AuCuSn₈ intermetallic (C222, #21) by revPBE => density of states within about 0.2 eV of the Fermi level 0.435 states/eV per atom